Computed values

With PBEsol, we obtain for trigonal LiLuSTe (space group P3m1, trigonal) an effective mass of electrons of 0.67 m₀.
With r²SCAN+SOC, we obtain for monoclinic CsZnAs (space group C2/m, monoclinic) an effective mass of electrons of 0.27 m₀.
Calculations on monoclinic CsTlO₂ (space group C2/m, monoclinic) with r2SCAN yield an effective mass of electrons of 0.32 m₀.
Calculations on orthorhombic InGa₄P₄Sb (space group Imm2, orthorhombic) with r²SCAN+SOC (remark: doubtful) yield an effective mass of electrons of 0.09 m₀.
With HSE06, we obtain for monoclinic Hf₃SnO₈ (space group P2, monoclinic) an effective mass of electrons of 0.98 m₀.
With r2SCAN, we obtain for monoclinic SrMn₂F₆ (space group C2/m, monoclinic) (remark: not the ground state) an effective mass of electrons of 0.58 m₀.
With r2SCAN, we obtain for orthorhombic Mn₃Al₃SiGe₂ (space group Fmm2, orthorhombic) an effective mass of electrons of 1.02 m₀.
Calculations on a sheet of SnGeBi4Te8 (space group P2/m) (1 layer) with HSEsol yield an effective mass of electrons of 0.11 m₀.